Simulation summary

According to HSE06, Be substituting for Cd in stannite Cu2CdSnS4 in I-42m (1 in 4) has a calculated electronic gap between occupied and empty levels of 1.072 eV.
At the PBEsol+DMFT level, W₂TiHf₂N₅ in Imm2 shows a largest persistent d-electron local moment in the paramagnet of 0.083 Bohr magnetons, a maximum equal-time d-shell moment of 1.445 Bohr magnetons and a quasiparticle mass enhancement factor m*/m_b of 1.040.
At the HSE06 level, Sb substituting for As in Zn2Si2P3As in C2 (1 in 4) (remark: doubtful: it includes the strain energy of another functional's geometry) shows an energy of substitution of 0.93 eV.
At the HSE06 level, Cu replacing Zn (CuZn) in Zn₂AlNO₂ in Cmc2₁ (1/12 substitution) (remark: doubtful) shows a calculated maximum bandgap in the neighbourhood of the Fermi energy of 2.589 eV.
According to r²SCAN+SOC, UMoC2 in Pnma (remark: doubtful: it includes the strain energy of another functional's geometry) has a formation energy of -0.47 eV/atom.
According to PBEsol, VMnRuZn in F-43m (remark: doubtful) has a C12 of 175.4 GPa, a C44 of 114.2 GPa, a maximum site-projected spin moment of 2.264 Bohr magnetons, an isotropic Poisson ratio (VRH) of 0.332, a polycrystalline longitudinal sound velocity of 5.852 km s⁻¹ and a shear sound speed (polycrystalline) of 2.932 km s⁻¹.
According to PBEsol+U+SOC, PuCl₃(0001) in P6₃/m (film 8.3 angstroms in thickness) has a maximum site-projected spin moment of 4.762 Bohr magnetons and a maximum absolute m_orb over all atomic sites of 3.659 Bohr magnetons.
At the PBEsol+DMFT level, Mn₃B₄ in C2/m shows a largest persistent d-electron local moment in the paramagnet of 1.514 Bohr magnetons, a maximum equal-time d-shell moment of 2.358 Bohr magnetons and a quasiparticle mass enhancement factor m*/m_b of 3.903.
At the PBEsol level, RuIrCo in I4mm shows a N(E) within ~0.4 eV of E_F of 1.220 states/eV per atom and a spin polarization near the Fermi level of -4.04 %.
According to PBEsol, Hf₂Ni₂SiGe₃ in Pm has a N(E) within ~0.4 eV of E_F of 0.308 states/eV per atom and a mixing enthalpy with respect to Cmcm HfNiSi₂ and Cmcm HfNiGe₂ of 8.700 meV atom⁻¹.
According to HSE06, a (100) film of ScCoC2 (about 12 Å thick, with Ni for the outermost Co) has a calculated energy gap of 0.00 eV.
At the r2SCAN level, Al substituting for Zn (site 2 of 3) in Zn3S2Se in P21 (1 in 12) shows an energy of substitution of 1.43 eV.
At the GW (G0W0@r²SCAN) level, Pb₆S₂Te₃Se in C2 shows a calculated energy gap of 0.85 eV.
According to rev-vdW-DF2, K replacing Ba (KBa) in Ba₂Au₄Sn₃Sb in C222 (1/6 substitution) has a N(E) within ~0.4 eV of E_F of 0.446 states/eV per atom.
At the rVV10 level, Lu replacing Hf (LuHf) in HfZr₃STe₇ in P3m1 (1/4 substitution) shows a N(E) within ~0.4 eV of E_F of 0.288 states/eV per atom.
According to r2SCAN, SrAcO₂I in I4mm has an a of 4.307 Å, a unit-cell edge length c of 13.92 Å, a crystal density of 6.092 g/cm³, a ⟨d_NN⟩ of 2.694 Å and an average nearest-neighbor distance around Ac (CN = 4) of 2.399 Å.